Relaxed structures from a DFT study of an adlayer of atomic O on Al/Cu-terminated η2-CuAl(001) (axes b < c < a)

They can include metastable forms and reference structures, such as a clean host or a free molecule. Learned potentials proposed many of the starting structures, and made any amorphous part.

A slab (Al60Cu55O), relaxed in rev-vdW-DF2 with the first 80 atoms held:
116
Lattice="11.861 0 0 -5.7262 10.3872 0 0 0 27.5" pbc="T T F"
Al 3.222 1.439 6
Cu 5.719 1.651 6.026
Al -0.295 3.516 6
Cu 2.202 3.728 6.026
Al 8.048 5.594 6
Cu -1.315 5.806 6.026
Al 4.531 7.671 6
Cu 7.028 7.883 6.026
Al 1.013 9.749 6
Cu 3.511 9.961 6.026
Al 8.217 1.863 6.053
Al 4.699 3.94 6.053
Al 1.182 6.018 6.053
Al -2.335 8.095 6.053
Al 6.008 10.173 6.053
Cu 1.074 1.818 7.314
Cu 9.417 3.895 7.314
Cu 5.9 5.973 7.314
Cu 2.382 8.05 7.314
Cu -1.135 10.128 7.314
Cu 10.333 1.429 7.399
Cu 6.815 3.507 7.399
Cu 3.298 5.584 7.399
Cu -0.219 7.662 7.399
Cu -3.737 9.739 7.399
Al 5.745 1.694 8.638
Al 2.228 3.772 8.638
Al -1.29 5.849 8.638
Al 7.054 7.926 8.638
Al 3.536 10.004 8.638
Al 2.954 0.985 8.86
Al -0.563 3.063 8.86
Al 7.78 5.14 8.86
Al 4.263 7.217 8.86
Al 0.745 9.295 8.86
Al 0.163 0.276 9.083
Al 8.507 2.353 9.083
Al 4.989 4.431 9.083
Al 1.472 6.508 9.083
Al -2.046 8.586 9.083
Cu 7.436 0.541 10.321
Cu 3.919 2.618 10.321
Cu 0.401 4.696 10.321
Cu -3.116 6.773 10.321
Cu 5.227 8.851 10.321
Cu 4.834 0.152 10.406
Cu 1.317 2.229 10.406
Cu -2.201 4.307 10.406
Cu 6.143 6.384 10.406
Cu 2.625 8.462 10.406
Al 9.552 0.107 11.668
Cu 0.189 0.319 11.694
Al 2.686 0.531 11.72
Al 6.035 2.185 11.668
Cu 8.532 2.397 11.694
Al -0.832 2.608 11.72
Al 2.517 4.262 11.668
Cu 5.015 4.474 11.694
Al 7.512 4.686 11.72
Al -1 6.34 11.668
Cu 1.497 6.551 11.694
Al 3.995 6.763 11.72
Al -4.518 8.417 11.668
Cu -2.02 8.629 11.694
Al 0.477 8.841 11.72
Cu 7.404 0.486 12.982
Cu 3.886 2.564 12.982
Cu 0.369 4.641 12.982
Cu -3.148 6.718 12.982
Cu 5.195 8.796 12.982
Cu 4.802 0.097 13.067
Cu 1.284 2.175 13.067
Cu -2.233 4.252 13.067
Cu 6.111 6.33 13.067
Cu 2.593 8.407 13.067
Al 0.214 0.362 14.305
Al 8.557 2.44 14.305
Al 5.04 4.517 14.305
Al 1.523 6.595 14.305
Al -1.995 8.672 14.305
Al 5.785 1.759 14.524
Al 2.265 3.834 14.535
Al -1.254 5.91 14.532
Al 7.09 8.005 14.526
Al 3.585 10.075 14.532
Al -0.519 3.097 14.74
Al 7.809 5.189 14.749
Al 2.975 1.044 14.759
Al 4.297 7.275 14.765
Al 0.774 9.346 14.752
Cu 10.253 1.3 16.086
Cu 6.721 3.379 16.057
Cu 3.216 5.458 16.085
Cu -0.302 7.526 16.061
Cu -3.83 9.613 16.076
Cu 7.688 0.971 16.158
Cu 4.167 3.061 16.183
Cu 0.654 5.137 16.195
Cu -2.877 7.21 16.152
Cu 5.471 9.279 16.196
Al 5.407 5.144 17.145
Al 1.882 7.231 17.142
Al 0.501 0.882 17.245
Cu 3.143 1.078 17.249
Al 8.866 3.04 17.165
Cu -0.598 3.293 17.206
Al -1.641 9.249 17.159
Al 5.552 1.347 17.336
Al 2.042 3.492 17.343
Cu 7.872 5.296 17.263
Al -1.523 5.533 17.345
Cu 4.348 7.376 17.278
Al 6.829 7.549 17.317
Cu 0.818 9.462 17.264
Al 3.296 9.63 17.321
O 1.384 2.082 18.222

A slab (Al60Cu55O), relaxed in rev-vdW-DF2 with the first 80 atoms held:
116
Lattice="11.861 0 0 -5.7262 10.3872 0 0 0 27.5" pbc="T T F"
Al 3.222 1.439 6
Cu 5.719 1.651 6.026
Al -0.295 3.516 6
Cu 2.202 3.728 6.026
Al 8.048 5.594 6
Cu -1.315 5.806 6.026
Al 4.531 7.671 6
Cu 7.028 7.883 6.026
Al 1.013 9.749 6
Cu 3.511 9.961 6.026
Al 8.217 1.863 6.053
Al 4.699 3.94 6.053
Al 1.182 6.018 6.053
Al -2.335 8.095 6.053
Al 6.008 10.173 6.053
Cu 1.074 1.818 7.314
Cu 9.417 3.895 7.314
Cu 5.9 5.973 7.314
Cu 2.382 8.05 7.314
Cu -1.135 10.128 7.314
Cu 10.333 1.429 7.399
Cu 6.815 3.507 7.399
Cu 3.298 5.584 7.399
Cu -0.219 7.662 7.399
Cu -3.737 9.739 7.399
Al 5.745 1.694 8.638
Al 2.228 3.772 8.638
Al -1.29 5.849 8.638
Al 7.054 7.926 8.638
Al 3.536 10.004 8.638
Al 2.954 0.985 8.86
Al -0.563 3.063 8.86
Al 7.78 5.14 8.86
Al 4.263 7.217 8.86
Al 0.745 9.295 8.86
Al 0.163 0.276 9.083
Al 8.507 2.353 9.083
Al 4.989 4.431 9.083
Al 1.472 6.508 9.083
Al -2.046 8.586 9.083
Cu 7.436 0.541 10.321
Cu 3.919 2.618 10.321
Cu 0.401 4.696 10.321
Cu -3.116 6.773 10.321
Cu 5.227 8.851 10.321
Cu 4.834 0.152 10.406
Cu 1.317 2.229 10.406
Cu -2.201 4.307 10.406
Cu 6.143 6.384 10.406
Cu 2.625 8.462 10.406
Al 9.552 0.107 11.668
Cu 0.189 0.319 11.694
Al 2.686 0.531 11.72
Al 6.035 2.185 11.668
Cu 8.532 2.397 11.694
Al -0.832 2.608 11.72
Al 2.517 4.262 11.668
Cu 5.015 4.474 11.694
Al 7.512 4.686 11.72
Al -1 6.34 11.668
Cu 1.497 6.551 11.694
Al 3.995 6.763 11.72
Al -4.518 8.417 11.668
Cu -2.02 8.629 11.694
Al 0.477 8.841 11.72
Cu 7.404 0.486 12.982
Cu 3.886 2.564 12.982
Cu 0.369 4.641 12.982
Cu -3.148 6.718 12.982
Cu 5.195 8.796 12.982
Cu 4.802 0.097 13.067
Cu 1.284 2.175 13.067
Cu -2.233 4.252 13.067
Cu 6.111 6.33 13.067
Cu 2.593 8.407 13.067
Al 0.214 0.362 14.305
Al 8.557 2.44 14.305
Al 5.04 4.517 14.305
Al 1.523 6.595 14.305
Al -1.995 8.672 14.305
Al 5.793 1.766 14.538
Al 2.319 3.833 14.504
Al 7.097 7.995 14.532
Al 3.581 10.065 14.531
Al -1.328 5.865 14.604
Al -0.537 3.054 14.704
Al 0.798 9.373 14.724
Al 2.983 1.027 14.755
Al 7.779 5.217 14.781
Al 4.278 7.254 14.78
Cu 0.617 5.025 15.909
Cu -0.282 7.572 15.882
Cu 10.241 1.279 16.071
Cu 6.758 3.378 16.096
Cu 3.128 5.467 16.142
Cu -3.83 9.593 16.076
Cu 7.705 0.98 16.186
Cu 4.185 3.06 16.182
Cu 5.451 9.254 16.198
Cu -2.796 7.203 16.255
Al 0.57 0.983 17.12
Al 8.982 3.117 17.13
Al 5.409 5.148 17.109
Al -1.617 9.278 17.116
Cu -0.47 3.224 17.2
Cu 0.822 9.42 17.211
Cu 3.041 1.141 17.251
Al 5.522 1.296 17.301
Al 1.981 3.408 17.274
Cu 7.973 5.318 17.308
Cu 4.252 7.322 17.312
Al 6.813 7.519 17.294
Al 3.23 9.516 17.27
Al -1.17 5.661 17.638
Al 1.512 6.961 17.572
O 0.183 6.332 18.558

A slab (Al60Cu55O3), relaxed in rev-vdW-DF2 with the first 80 atoms held:
118
Lattice="11.861 0 0 -5.7262 10.3872 0 0 0 27.5" pbc="T T F"
Al 3.222 1.439 6
Cu 5.719 1.651 6.026
Al -0.295 3.516 6
Cu 2.202 3.728 6.026
Al 8.048 5.594 6
Cu -1.315 5.806 6.026
Al 4.531 7.671 6
Cu 7.028 7.883 6.026
Al 1.013 9.749 6
Cu 3.511 9.961 6.026
Al 8.217 1.863 6.053
Al 4.699 3.94 6.053
Al 1.182 6.018 6.053
Al -2.335 8.095 6.053
Al 6.008 10.173 6.053
Cu 1.074 1.818 7.314
Cu 9.417 3.895 7.314
Cu 5.9 5.973 7.314
Cu 2.382 8.05 7.314
Cu -1.135 10.128 7.314
Cu 10.333 1.429 7.399
Cu 6.815 3.507 7.399
Cu 3.298 5.584 7.399
Cu -0.219 7.662 7.399
Cu -3.737 9.739 7.399
Al 5.745 1.694 8.638
Al 2.228 3.772 8.638
Al -1.29 5.849 8.638
Al 7.054 7.926 8.638
Al 3.536 10.004 8.638
Al 2.954 0.985 8.86
Al -0.563 3.063 8.86
Al 7.78 5.14 8.86
Al 4.263 7.217 8.86
Al 0.745 9.295 8.86
Al 0.163 0.276 9.083
Al 8.507 2.353 9.083
Al 4.989 4.431 9.083
Al 1.472 6.508 9.083
Al -2.046 8.586 9.083
Cu 7.436 0.541 10.321
Cu 3.919 2.618 10.321
Cu 0.401 4.696 10.321
Cu -3.116 6.773 10.321
Cu 5.227 8.851 10.321
Cu 4.834 0.152 10.406
Cu 1.317 2.229 10.406
Cu -2.201 4.307 10.406
Cu 6.143 6.384 10.406
Cu 2.625 8.462 10.406
Al 9.552 0.107 11.668
Cu 0.189 0.319 11.694
Al 2.686 0.531 11.72
Al 6.035 2.185 11.668
Cu 8.532 2.397 11.694
Al -0.832 2.608 11.72
Al 2.517 4.262 11.668
Cu 5.015 4.474 11.694
Al 7.512 4.686 11.72
Al -1 6.34 11.668
Cu 1.497 6.551 11.694
Al 3.995 6.763 11.72
Al -4.518 8.417 11.668
Cu -2.02 8.629 11.694
Al 0.477 8.841 11.72
Cu 7.404 0.486 12.982
Cu 3.886 2.564 12.982
Cu 0.369 4.641 12.982
Cu -3.148 6.718 12.982
Cu 5.195 8.796 12.982
Cu 4.802 0.097 13.067
Cu 1.284 2.175 13.067
Cu -2.233 4.252 13.067
Cu 6.111 6.33 13.067
Cu 2.593 8.407 13.067
Al 0.214 0.362 14.305
Al 8.557 2.44 14.305
Al 5.04 4.517 14.305
Al 1.523 6.595 14.305
Al -1.995 8.672 14.305
Al 2.276 3.823 14.531
Al -1.249 5.924 14.52
Al 7.114 7.996 14.525
Al 3.627 10.087 14.489
Al 5.718 1.7 14.612
Al 2.965 1.032 14.741
Al 7.831 5.209 14.731
Al 4.293 7.259 14.747
Al 0.767 9.305 14.722
Al -0.564 3.096 14.75
Cu 6.752 3.402 15.913
Cu 7.652 0.886 15.951
Cu 3.215 5.433 16.05
Cu -0.318 7.523 16.093
Cu 5.472 9.256 16.123
Cu -3.811 9.602 16.089
Cu 10.144 1.329 16.159
Cu 0.628 5.11 16.175
Cu -2.847 7.204 16.232
Cu 4.249 3.008 16.283
Al 0.486 0.889 17.198
Cu 2.904 1.213 17.209
Cu -0.392 3.127 17.229
Al 5.373 5.086 17.169
Cu 7.771 5.315 17.214
Al 1.882 7.156 17.174
Cu 4.349 7.354 17.249
Al -1.652 9.296 17.199
Cu 0.94 9.377 17.209
Al -1.512 5.444 17.306
Al 6.82 7.559 17.341
Al 3.341 9.648 17.299
Al 2.042 3.465 17.364
Al 5.82 1.579 17.737
Al 8.527 2.714 17.695
O 5.059 0.023 18.177
O 9.413 4.191 18.161
O 7.186 2.147 18.66

A slab (Al60Cu55O3), relaxed in rev-vdW-DF2 with the first 80 atoms held:
118
Lattice="11.861 0 0 -5.7262 10.3872 0 0 0 27.5" pbc="T T F"
Al 3.222 1.439 6
Cu 5.719 1.651 6.026
Al -0.295 3.516 6
Cu 2.202 3.728 6.026
Al 8.048 5.594 6
Cu -1.315 5.806 6.026
Al 4.531 7.671 6
Cu 7.028 7.883 6.026
Al 1.013 9.749 6
Cu 3.511 9.961 6.026
Al 8.217 1.863 6.053
Al 4.699 3.94 6.053
Al 1.182 6.018 6.053
Al -2.335 8.095 6.053
Al 6.008 10.173 6.053
Cu 1.074 1.818 7.314
Cu 9.417 3.895 7.314
Cu 5.9 5.973 7.314
Cu 2.382 8.05 7.314
Cu -1.135 10.128 7.314
Cu 10.333 1.429 7.399
Cu 6.815 3.507 7.399
Cu 3.298 5.584 7.399
Cu -0.219 7.662 7.399
Cu -3.737 9.739 7.399
Al 5.745 1.694 8.638
Al 2.228 3.772 8.638
Al -1.29 5.849 8.638
Al 7.054 7.926 8.638
Al 3.536 10.004 8.638
Al 2.954 0.985 8.86
Al -0.563 3.063 8.86
Al 7.78 5.14 8.86
Al 4.263 7.217 8.86
Al 0.745 9.295 8.86
Al 0.163 0.276 9.083
Al 8.507 2.353 9.083
Al 4.989 4.431 9.083
Al 1.472 6.508 9.083
Al -2.046 8.586 9.083
Cu 7.436 0.541 10.321
Cu 3.919 2.618 10.321
Cu 0.401 4.696 10.321
Cu -3.116 6.773 10.321
Cu 5.227 8.851 10.321
Cu 4.834 0.152 10.406
Cu 1.317 2.229 10.406
Cu -2.201 4.307 10.406
Cu 6.143 6.384 10.406
Cu 2.625 8.462 10.406
Al 9.552 0.107 11.668
Cu 0.189 0.319 11.694
Al 2.686 0.531 11.72
Al 6.035 2.185 11.668
Cu 8.532 2.397 11.694
Al -0.832 2.608 11.72
Al 2.517 4.262 11.668
Cu 5.015 4.474 11.694
Al 7.512 4.686 11.72
Al -1 6.34 11.668
Cu 1.497 6.551 11.694
Al 3.995 6.763 11.72
Al -4.518 8.417 11.668
Cu -2.02 8.629 11.694
Al 0.477 8.841 11.72
Cu 7.404 0.486 12.982
Cu 3.886 2.564 12.982
Cu 0.369 4.641 12.982
Cu -3.148 6.718 12.982
Cu 5.195 8.796 12.982
Cu 4.802 0.097 13.067
Cu 1.284 2.175 13.067
Cu -2.233 4.252 13.067
Cu 6.111 6.33 13.067
Cu 2.593 8.407 13.067
Al 0.214 0.362 14.305
Al 8.557 2.44 14.305
Al 5.04 4.517 14.305
Al 1.523 6.595 14.305
Al -1.995 8.672 14.305
Al 2.274 3.846 14.533
Al 7.079 8.045 14.51
Al 3.634 10.083 14.492
Al 5.681 1.69 14.625
Al -1.272 5.792 14.634
Al 7.772 5.185 14.671
Al 0.777 9.312 14.665
Al 2.942 1.013 14.76
Al -0.504 3.078 14.809
Al 4.275 7.26 14.751
Cu 7.633 0.873 15.912
Cu 6.746 3.387 15.897
Cu -2.916 7.13 15.938
Cu -0.295 7.547 15.898
Cu 3.218 5.42 16.088
Cu 10.135 1.338 16.169
Cu 5.496 9.286 16.179
Cu -3.755 9.541 16.196
Cu 4.226 3.022 16.306
Cu 0.572 5.157 16.281
Al 0.501 1.038 17.115
Al 5.479 5.105 17.126
Cu 8.03 5.165 17.139
Al 1.854 7.177 17.149
Cu 0.868 9.383 17.128
Cu 2.956 1.163 17.242
Cu 4.372 7.347 17.237
Al 1.902 3.393 17.297
Cu -0.926 3.454 17.295
Al 6.881 7.469 17.274
Al 3.294 9.625 17.271
Al 8.459 2.723 17.645
Al 5.772 1.492 17.709
Al -1.495 5.951 17.717
Al -1.698 8.881 17.69
O -0.749 10.334 18.131
O 7.143 2.078 18.62
O -1.576 7.43 18.659

A slab (Al60Cu55O3), relaxed in rev-vdW-DF2 with the first 80 atoms held:
118
Lattice="11.861 0 0 -5.7262 10.3872 0 0 0 27.5" pbc="T T F"
Al 3.222 1.439 6
Cu 5.719 1.651 6.026
Al -0.295 3.516 6
Cu 2.202 3.728 6.026
Al 8.048 5.594 6
Cu -1.315 5.806 6.026
Al 4.531 7.671 6
Cu 7.028 7.883 6.026
Al 1.013 9.749 6
Cu 3.511 9.961 6.026
Al 8.217 1.863 6.053
Al 4.699 3.94 6.053
Al 1.182 6.018 6.053
Al -2.335 8.095 6.053
Al 6.008 10.173 6.053
Cu 1.074 1.818 7.314
Cu 9.417 3.895 7.314
Cu 5.9 5.973 7.314
Cu 2.382 8.05 7.314
Cu -1.135 10.128 7.314
Cu 10.333 1.429 7.399
Cu 6.815 3.507 7.399
Cu 3.298 5.584 7.399
Cu -0.219 7.662 7.399
Cu -3.737 9.739 7.399
Al 5.745 1.694 8.638
Al 2.228 3.772 8.638
Al -1.29 5.849 8.638
Al 7.054 7.926 8.638
Al 3.536 10.004 8.638
Al 2.954 0.985 8.86
Al -0.563 3.063 8.86
Al 7.78 5.14 8.86
Al 4.263 7.217 8.86
Al 0.745 9.295 8.86
Al 0.163 0.276 9.083
Al 8.507 2.353 9.083
Al 4.989 4.431 9.083
Al 1.472 6.508 9.083
Al -2.046 8.586 9.083
Cu 7.436 0.541 10.321
Cu 3.919 2.618 10.321
Cu 0.401 4.696 10.321
Cu -3.116 6.773 10.321
Cu 5.227 8.851 10.321
Cu 4.834 0.152 10.406
Cu 1.317 2.229 10.406
Cu -2.201 4.307 10.406
Cu 6.143 6.384 10.406
Cu 2.625 8.462 10.406
Al 9.552 0.107 11.668
Cu 0.189 0.319 11.694
Al 2.686 0.531 11.72
Al 6.035 2.185 11.668
Cu 8.532 2.397 11.694
Al -0.832 2.608 11.72
Al 2.517 4.262 11.668
Cu 5.015 4.474 11.694
Al 7.512 4.686 11.72
Al -1 6.34 11.668
Cu 1.497 6.551 11.694
Al 3.995 6.763 11.72
Al -4.518 8.417 11.668
Cu -2.02 8.629 11.694
Al 0.477 8.841 11.72
Cu 7.404 0.486 12.982
Cu 3.886 2.564 12.982
Cu 0.369 4.641 12.982
Cu -3.148 6.718 12.982
Cu 5.195 8.796 12.982
Cu 4.802 0.097 13.067
Cu 1.284 2.175 13.067
Cu -2.233 4.252 13.067
Cu 6.111 6.33 13.067
Cu 2.593 8.407 13.067
Al 0.214 0.362 14.305
Al 8.557 2.44 14.305
Al 5.04 4.517 14.305
Al 1.523 6.595 14.305
Al -1.995 8.672 14.305
Al 2.273 3.829 14.535
Al -1.265 5.904 14.546
Al 7.1 8.011 14.535
Al 3.636 10.072 14.492
Al 5.706 1.704 14.609
Al 2.945 1.022 14.709
Al 7.823 5.214 14.721
Al 0.764 9.298 14.705
Al -0.53 3.082 14.77
Al 4.295 7.268 14.758
Cu 7.636 0.872 15.914
Cu 6.756 3.407 15.905
Cu 10.152 1.307 16.13
Cu 3.218 5.44 16.083
Cu -0.321 7.525 16.069
Cu -3.837 9.626 16.113
Cu 0.61 5.073 16.169
Cu -2.883 7.226 16.175
Cu 5.48 9.27 16.191
Cu 4.255 3.067 16.298
Cu 3.069 1.155 17.117
Al 5.449 5.12 17.146
Al 0.431 0.936 17.232
Cu -0.91 3.327 17.234
Cu 7.935 5.233 17.21
Al 1.854 7.15 17.175
Al -1.668 9.239 17.22
Cu 0.921 9.376 17.189
Cu 4.342 7.359 17.262
Al 6.826 7.512 17.322
Al 3.312 9.649 17.289
Al 2.036 3.499 17.357
Al -1.496 5.628 17.408
Al 8.508 2.751 17.613
Al 5.844 1.573 17.722
O 5.022 0.036 18.151
O 1.282 2.139 18.21
O 7.217 2.131 18.642

A slab (Al60Cu55O3), relaxed in rev-vdW-DF2 with the first 80 atoms held:
118
Lattice="11.861 0 0 -5.7262 10.3872 0 0 0 27.5" pbc="T T F"
Al 3.222 1.439 6
Cu 5.719 1.651 6.026
Al -0.295 3.516 6
Cu 2.202 3.728 6.026
Al 8.048 5.594 6
Cu -1.315 5.806 6.026
Al 4.531 7.671 6
Cu 7.028 7.883 6.026
Al 1.013 9.749 6
Cu 3.511 9.961 6.026
Al 8.217 1.863 6.053
Al 4.699 3.94 6.053
Al 1.182 6.018 6.053
Al -2.335 8.095 6.053
Al 6.008 10.173 6.053
Cu 1.074 1.818 7.314
Cu 9.417 3.895 7.314
Cu 5.9 5.973 7.314
Cu 2.382 8.05 7.314
Cu -1.135 10.128 7.314
Cu 10.333 1.429 7.399
Cu 6.815 3.507 7.399
Cu 3.298 5.584 7.399
Cu -0.219 7.662 7.399
Cu -3.737 9.739 7.399
Al 5.745 1.694 8.638
Al 2.228 3.772 8.638
Al -1.29 5.849 8.638
Al 7.054 7.926 8.638
Al 3.536 10.004 8.638
Al 2.954 0.985 8.86
Al -0.563 3.063 8.86
Al 7.78 5.14 8.86
Al 4.263 7.217 8.86
Al 0.745 9.295 8.86
Al 0.163 0.276 9.083
Al 8.507 2.353 9.083
Al 4.989 4.431 9.083
Al 1.472 6.508 9.083
Al -2.046 8.586 9.083
Cu 7.436 0.541 10.321
Cu 3.919 2.618 10.321
Cu 0.401 4.696 10.321
Cu -3.116 6.773 10.321
Cu 5.227 8.851 10.321
Cu 4.834 0.152 10.406
Cu 1.317 2.229 10.406
Cu -2.201 4.307 10.406
Cu 6.143 6.384 10.406
Cu 2.625 8.462 10.406
Al 9.552 0.107 11.668
Cu 0.189 0.319 11.694
Al 2.686 0.531 11.72
Al 6.035 2.185 11.668
Cu 8.532 2.397 11.694
Al -0.832 2.608 11.72
Al 2.517 4.262 11.668
Cu 5.015 4.474 11.694
Al 7.512 4.686 11.72
Al -1 6.34 11.668
Cu 1.497 6.551 11.694
Al 3.995 6.763 11.72
Al -4.518 8.417 11.668
Cu -2.02 8.629 11.694
Al 0.477 8.841 11.72
Cu 7.404 0.486 12.982
Cu 3.886 2.564 12.982
Cu 0.369 4.641 12.982
Cu -3.148 6.718 12.982
Cu 5.195 8.796 12.982
Cu 4.802 0.097 13.067
Cu 1.284 2.175 13.067
Cu -2.233 4.252 13.067
Cu 6.111 6.33 13.067
Cu 2.593 8.407 13.067
Al 0.214 0.362 14.305
Al 8.557 2.44 14.305
Al 5.04 4.517 14.305
Al 1.523 6.595 14.305
Al -1.995 8.672 14.305
Al 2.28 3.861 14.534
Al 7.071 8.054 14.508
Al 3.639 10.081 14.508
Al 5.667 1.664 14.65
Al 7.761 5.182 14.658
Al -1.28 5.766 14.652
Al 0.791 9.299 14.658
Al 2.913 1.061 14.803
Al -0.476 3.064 14.804
Al 4.283 7.252 14.755
Cu 7.645 0.882 15.913
Cu 6.756 3.371 15.896
Cu -2.92 7.125 15.913
Cu -0.312 7.547 15.897
Cu 3.207 5.431 16.145
Cu 10.18 1.341 16.162
Cu 5.487 9.292 16.227
Cu -3.745 9.565 16.161
Cu 4.215 3.016 16.269
Cu 0.602 5.149 16.272
Cu 3.802 0.696 17.113
Cu -1.255 3.683 17.101
Al 5.512 5.098 17.107
Cu 8.113 5.118 17.105
Al 1.803 7.287 17.107
Cu 0.569 9.573 17.107
Al 0.525 0.896 17.214
Cu 4.35 7.366 17.241
Al 2.023 3.431 17.306
Al 6.894 7.462 17.255
Al 3.205 9.64 17.255
Al 5.946 1.622 17.746
Al 8.481 2.676 17.676
Al -1.453 6.004 17.749
Al -1.756 8.732 17.673
O 1.258 2.139 18.16
O 7.245 2.137 18.79
O -1.63 7.392 18.79

A slab (Al60Cu55O5), relaxed in rev-vdW-DF2 with the first 80 atoms held:
120
Lattice="11.861 0 0 -5.7262 10.3872 0 0 0 27.5" pbc="T T F"
Al 3.222 1.439 6
Cu 5.719 1.651 6.026
Al -0.295 3.516 6
Cu 2.202 3.728 6.026
Al 8.048 5.594 6
Cu -1.315 5.806 6.026
Al 4.531 7.671 6
Cu 7.028 7.883 6.026
Al 1.013 9.749 6
Cu 3.511 9.961 6.026
Al 8.217 1.863 6.053
Al 4.699 3.94 6.053
Al 1.182 6.018 6.053
Al -2.335 8.095 6.053
Al 6.008 10.173 6.053
Cu 1.074 1.818 7.314
Cu 9.417 3.895 7.314
Cu 5.9 5.973 7.314
Cu 2.382 8.05 7.314
Cu -1.135 10.128 7.314
Cu 10.333 1.429 7.399
Cu 6.815 3.507 7.399
Cu 3.298 5.584 7.399
Cu -0.219 7.662 7.399
Cu -3.737 9.739 7.399
Al 5.745 1.694 8.638
Al 2.228 3.772 8.638
Al -1.29 5.849 8.638
Al 7.054 7.926 8.638
Al 3.536 10.004 8.638
Al 2.954 0.985 8.86
Al -0.563 3.063 8.86
Al 7.78 5.14 8.86
Al 4.263 7.217 8.86
Al 0.745 9.295 8.86
Al 0.163 0.276 9.083
Al 8.507 2.353 9.083
Al 4.989 4.431 9.083
Al 1.472 6.508 9.083
Al -2.046 8.586 9.083
Cu 7.436 0.541 10.321
Cu 3.919 2.618 10.321
Cu 0.401 4.696 10.321
Cu -3.116 6.773 10.321
Cu 5.227 8.851 10.321
Cu 4.834 0.152 10.406
Cu 1.317 2.229 10.406
Cu -2.201 4.307 10.406
Cu 6.143 6.384 10.406
Cu 2.625 8.462 10.406
Al 9.552 0.107 11.668
Cu 0.189 0.319 11.694
Al 2.686 0.531 11.72
Al 6.035 2.185 11.668
Cu 8.532 2.397 11.694
Al -0.832 2.608 11.72
Al 2.517 4.262 11.668
Cu 5.015 4.474 11.694
Al 7.512 4.686 11.72
Al -1 6.34 11.668
Cu 1.497 6.551 11.694
Al 3.995 6.763 11.72
Al -4.518 8.417 11.668
Cu -2.02 8.629 11.694
Al 0.477 8.841 11.72
Cu 7.404 0.486 12.982
Cu 3.886 2.564 12.982
Cu 0.369 4.641 12.982
Cu -3.148 6.718 12.982
Cu 5.195 8.796 12.982
Cu 4.802 0.097 13.067
Cu 1.284 2.175 13.067
Cu -2.233 4.252 13.067
Cu 6.111 6.33 13.067
Cu 2.593 8.407 13.067
Al 0.214 0.362 14.305
Al 8.557 2.44 14.305
Al 5.04 4.517 14.305
Al 1.523 6.595 14.305
Al -1.995 8.672 14.305
Al 3.631 10.096 14.492
Al 5.665 1.696 14.635
Al 2.302 3.845 14.562
Al 7.729 5.116 14.576
Al -1.191 5.771 14.595
Al 6.99 7.994 14.584
Al 2.92 0.986 14.702
Al 0.769 9.299 14.687
Al 4.261 7.281 14.788
Al -0.47 3.081 14.855
Cu -2.938 7.012 15.682
Cu 7.613 0.845 15.907
Cu 6.753 3.359 15.921
Cu -0.309 7.538 15.984
Cu 10.149 1.36 16.177
Cu 3.308 5.419 16.162
Cu 5.478 9.288 16.156
Cu -3.818 9.521 16.155
Cu 0.619 5.114 16.284
Cu 4.286 3.074 16.41
Cu 8.427 4.866 16.895
Cu 3.136 1.061 17.099
Al 5.691 5.182 17.141
Al 0.436 0.878 17.241
Cu -1.245 3.677 17.199
Al 1.873 7.14 17.196
Cu 0.885 9.342 17.181
Cu 4.344 7.429 17.281
Al 3.319 9.684 17.312
Al 2.018 3.449 17.371
Al -1.755 8.996 17.523
Al 8.409 2.534 17.696
Al -1.525 6.15 17.656
Al 7.698 7.47 17.694
Al 5.742 1.48 17.792
O 6.244 6.561 18.128
O 1.297 2.069 18.189
O -0.734 10.291 18.212
O -2.474 7.594 18.518
O 7.103 2.015 18.739
